Calculated properties

Q: What does r2SCAN give for RbTlF₄ (Pbcm) (remark: has imaginary modes)?
A: The optical permittivity ε_opt is 2.37, the ionic dielectric constant is 6.33, the refr. index is 1.54, the birefringence magnitude is 0.012, the normal-incidence reflectance below the band gap is 0.045 and the electronic polarizability α_e is 8.15 Å³ per formula unit.

Task: estimate the r2SCAN result for Ba2CaPd3O6 (Fmmm).
Answer: optical permittivity ε_opt 5.24, refr. index 2.29, birefringence magnitude 0.253, normal-incidence reflectance below the band gap 0.154, electronic polarizability α_e 26.4 Å³ per formula unit and highest polar longitudinal optical phonon frequency 591 cm-1

Task: estimate the r2SCAN and r2SCAN+rVV10 result for CuC₃N₃H₄Br (P1̄).
Answer: optical permittivity ε_opt 3.28, ionic dielectric constant 1.12, refr. index 1.81, birefringence magnitude 0.224, normal-incidence reflectance below the band gap 0.083 and electronic polarizability α_e 14.5 Å³ per formula unit

Task: estimate the HSE06 result for K₃GeO₃(NH₂) (P1̄).
Answer: optical permittivity ε_opt 2.55, refr. index 1.60, birefringence magnitude 0.010, normal-incidence reflectance below the band gap 0.053 and electronic polarizability α_e 12.0 Å³ per formula unit

Q: What does HSE06 give for AgTeO₂(NO₃) (Pbcn)?
A: The optical permittivity ε_opt is 3.71, the refr. index is 1.93, the birefringence magnitude is 0.136, the normal-incidence reflectance below the band gap is 0.100 and the electronic polarizability α_e is 11.9 Å³ per formula unit.

Task: estimate the r2SCAN and r2SCAN+rVV10 result for Zn(BF₄)₂ (C2/c).
Answer: optical permittivity ε_opt 1.91, ionic dielectric constant 1.91, refr. index 1.38, birefringence magnitude 0.044, normal-incidence reflectance below the band gap 0.026 and electronic polarizability α_e 6.95 Å³ per formula unit

Task: estimate the r2SCAN result for Ca3SbN (Pm-3m).
Answer: optical permittivity ε_opt 8.64, ionic dielectric constant 14.4, refr. index 2.94, birefringence magnitude 0.000, normal-incidence reflectance below the band gap 0.242 and electronic polarizability α_e 19.5 Å³ per formula unit

Task: estimate the r2SCAN and r2SCAN+rVV10 result for BiGaTe (Pm).
Answer: optical permittivity ε_opt 10.0, ionic dielectric constant 1.73, refr. index 3.17, birefringence magnitude 0.507, normal-incidence reflectance below the band gap 0.270 and electronic polarizability α_e 18.7 Å³ per formula unit

Experimentally, NiFe2O4 (spinel, Fd-3m) has an electronic permittivity of 7 (at 5000 nm, real part at about 5 um, above lattice modes, infrared optical constants). Experimentally, NiFe2O4 (trevorite, Fd-3m) has a refractive index of 2.3 (at 589 nm).
Q: What does r2SCAN+U and HSE06 give for inverse spinel NiFe2O4 (Imma)?
A: The optical permittivity ε_opt is 5.34, the ionic dielectric constant is 7.91, the refr. index is 2.31, the birefringence magnitude is 0.064, the normal-incidence reflectance below the band gap is 0.157 and the electronic polarizability α_e is 10.3 Å³ per formula unit.

Q: What does r2SCAN give for TeSe₃O₉ (Cc)?
A: The optical permittivity ε_opt is 3.91, the ionic dielectric constant is 8.86, the refr. index is 1.98, the birefringence magnitude is 0.079, the normal-incidence reflectance below the band gap is 0.108 and the electronic polarizability α_e is 22.7 Å³ per formula unit.

Task: estimate the PBEsol+U result for Cs₂Pd₃USe₆ (Fmmm).
Answer: optical permittivity ε_opt 7.63, ionic dielectric constant 6.28, refr. index 2.76, birefringence magnitude 0.695, normal-incidence reflectance below the band gap 0.219 and electronic polarizability α_e 56.6 Å³ per formula unit

Q: What does HSE06 give for Ba₅Ta₄O₁₅ (P3̄m1)?
A: The optical permittivity ε_opt is 4.17, the refr. index is 2.04, the birefringence magnitude is 0.101, the normal-incidence reflectance below the band gap is 0.117 and the electronic polarizability α_e is 42.3 Å³ per formula unit.

Task: estimate the HSE06 result for Sr4Bi6O19 (I23).
Answer: optical permittivity ε_opt 4.13, refr. index 2.03, birefringence magnitude 0.000, normal-incidence reflectance below the band gap 0.116 and electronic polarizability α_e 55.9 Å³ per formula unit

Q: What does r2SCAN and HSE06 give for CuVF₆ (P1̄)?
A: The optical permittivity ε_opt is 2.62, the ionic dielectric constant is 4.66, the refr. index is 1.62, the birefringence magnitude is 0.052, the normal-incidence reflectance below the band gap is 0.056 and the electronic polarizability α_e is 8.11 Å³ per formula unit.

Q: What does PBEsol+U give for EuYbSi₄N₇ (P6₃mc) (remark: has imaginary modes)?
A: The optical permittivity ε_opt is 5.52, the refr. index is 2.35, the birefringence magnitude is 0.004, the normal-incidence reflectance below the band gap is 0.162, the electronic polarizability α_e is 21.6 Å³ per formula unit and the highest polar longitudinal optical phonon frequency is 1038 cm-1.

Task: estimate the r2SCAN and HSE06 result for CaCuGe2O6 (C2/c).
Answer: optical permittivity ε_opt 3.43, ionic dielectric constant 6.73, refr. index 1.85, birefringence magnitude 0.075, normal-incidence reflectance below the band gap 0.089 and electronic polarizability α_e 12.8 Å³ per formula unit

Q: What does HSE06 give for Hg₃Te₂Br₂ (I2₁3)?
A: The optical permittivity ε_opt is 6.42, the refr. index is 2.53, the birefringence magnitude is 0.000, the normal-incidence reflectance below the band gap is 0.188 and the electronic polarizability α_e is 33.7 Å³ per formula unit.

Task: estimate the r2SCAN result for Rb₂Bi₂(SeO₃)₃F₂ (Cm).
Answer: optical permittivity ε_opt 3.56, ionic dielectric constant 19.5, refr. index 1.89, birefringence magnitude 0.124, normal-incidence reflectance below the band gap 0.094 and electronic polarizability α_e 33.4 Å³ per formula unit

Q: What does r2SCAN and r2SCAN+rVV10 give for Cs₃BiO₃ (P2₁3)?
A: The optical permittivity ε_opt is 3.38, the ionic dielectric constant is 4.92, the refr. index is 1.84, the birefringence magnitude is 0.000, the normal-incidence reflectance below the band gap is 0.087 and the electronic polarizability α_e is 20.1 Å³ per formula unit.

Q: What does r2SCAN give for TmWO4Cl (P-1)?
A: The optical permittivity ε_opt is 3.40, the ionic dielectric constant is 4.95, the refr. index is 1.84, the birefringence magnitude is 0.066, the normal-incidence reflectance below the band gap is 0.088 and the electronic polarizability α_e is 12.5 Å³ per formula unit.

Q: What does r2SCAN give for SrCaGe (Pnma)?
A: The optical permittivity ε_opt is 12.4, the ionic dielectric constant is 12.0, the refr. index is 3.52, the birefringence magnitude is 0.058, the normal-incidence reflectance below the band gap is 0.311 and the electronic polarizability α_e is 17.3 Å³ per formula unit.

Q: What does r2SCAN give for Ag2RhF5 (Cmcm)?
A: The optical permittivity ε_opt is 3.51, the refr. index is 1.87, the birefringence magnitude is 0.208, the normal-incidence reflectance below the band gap is 0.092, the electronic polarizability α_e is 13.9 Å³ per formula unit and the highest polar longitudinal optical phonon frequency is 565 cm-1.

Q: What does HSE06 give for LiOsF₆ (R3̄)?
A: The optical permittivity ε_opt is 2.33, the refr. index is 1.53, the birefringence magnitude is 0.003, the normal-incidence reflectance below the band gap is 0.043 and the electronic polarizability α_e is 7.33 Å³ per formula unit.

Task: estimate the HSE06 result for CdGaPS (R3m).
Answer: optical permittivity ε_opt 7.06, refr. index 2.66, birefringence magnitude 0.024, normal-incidence reflectance below the band gap 0.205 and electronic polarizability α_e 14.4 Å³ per formula unit